{"compound": "Ag3Hg4", "space_group": "I4/mmm", "method": "LDA", "density of states N(E) averaged over approximately E_F ± 0.2 eV [states/eV per atom]": 0.310}
{"compound": "CNTa2", "space_group": "P3m1", "method": "AM05", "density of states N(E) averaged over approximately E_F ± 0.2 eV [states/eV per atom]": 0.588, "average band velocity magnitude at E_F [10⁵ m/s]": 3.439}
{"compound": "La2PdSn3", "space_group": "Cm", "method": "PBEsol", "density of states N(E) averaged over approximately E_F ± 0.2 eV [states/eV per atom]": 0.606, "G_H [GPa]": 30.55, "aggregate Young's modulus Y (VRH) [GPa]": 80.49, "direction-averaged Drude plasma frequency [eV]": 1.960, "directionally averaged resistivity–mean free path product [10⁻¹⁶ Ω m²]": 36.46, "Voigt-Reuss-Hill Poisson ratio ν_VRH": 0.317}
{"compound": "TaRe2MoP4", "space_group": "P3m1", "method": "SCAN", "density of states N(E) averaged over approximately E_F ± 0.2 eV [states/eV per atom]": 0.506}
{"compound": "CdNi2Si2", "space_group": "I4/mmm", "method": "HISS", "density of states N(E) averaged over approximately E_F ± 0.2 eV [states/eV per atom]": 0.354}
{"compound": "ZnMoN2", "space_group": "P63mc", "method": "AM05", "density of states N(E) averaged over approximately E_F ± 0.2 eV [states/eV per atom]": 0.032}
{"compound": "GeIr", "space_group": "P6_3/mmc", "method": "PBEsol", "density of states N(E) averaged over approximately E_F ± 0.2 eV [states/eV per atom]": 0.360, "average band velocity magnitude at E_F [10⁵ m/s]": 8.284, "G_H [GPa]": 71.98, "aggregate Young's modulus Y (VRH) [GPa]": 193.7, "c11 [GPa]": 250.4, "c12 [GPa]": 183.6}
{"compound": "SrZrPd2", "space_group": "P4/mmm", "system": "-1% biaxial strain in the (001) plane", "method": "rev-vdW-DF2", "density of states N(E) averaged over approximately E_F ± 0.2 eV [states/eV per atom]": 0.671, "average band velocity magnitude at E_F [10⁵ m/s]": 3.998, "strain energy E_s [meV atom⁻¹]": 2.200, "mean in-plane normal stress in the tension-positive convention [GPa]": -1.531}
{"compound": "AuNi4", "space_group": "C2/m", "system": "on the lattice of Pt4Au", "method": "r2SCAN", "density of states N(E) averaged over approximately E_F ± 0.2 eV [states/eV per atom]": 1.182, "spin polarization around the Fermi energy [%]": -74.83, "maximum spin magnetic moment on a single atom [μ_B]": 0.969}
{"compound": "Hf2TiSe3Te3", "space_group": "P3m1", "system": "at 2 GPa", "method": "TM", "density of states N(E) averaged over approximately E_F ± 0.2 eV [states/eV per atom]": 0.284}
{"compound": "HfLaN2", "space_group": "R-3m", "method": "r²SCAN+SOC", "density of states N(E) averaged over approximately E_F ± 0.2 eV [states/eV per atom]": 0.264, "average band velocity magnitude at E_F [10⁵ m/s]": 7.162}
{"compound": "BaLuTe2", "space_group": "P4/mmm", "method": "HSE06", "density of states N(E) averaged over approximately E_F ± 0.2 eV [states/eV per atom]": 0.431, "average band velocity magnitude at E_F [10⁵ m/s]": 6.633}
{"compound": "Hf3N4Nb", "space_group": "P-6m2", "method": "r²SCAN-L", "density of states N(E) averaged over approximately E_F ± 0.2 eV [states/eV per atom]": 0.359}
{"compound": "PdCu4Sb", "space_group": "F-43m", "method": "r²SCAN+SOC", "density of states N(E) averaged over approximately E_F ± 0.2 eV [states/eV per atom]": 0.387}
{"compound": "Ga2MgSr", "space_group": "R3m", "method": "optPBE-vdW", "density of states N(E) averaged over approximately E_F ± 0.2 eV [states/eV per atom]": 0.512, "average band velocity magnitude at E_F [10⁵ m/s]": 4.557}
{"compound": "GeV2C2Sn", "space_group": "P3m1", "method": "HSE06", "density of states N(E) averaged over approximately E_F ± 0.2 eV [states/eV per atom]": 0.173, "spin polarization around the Fermi energy [%]": 38.67, "maximum spin magnetic moment on a single atom [μ_B]": 1.759}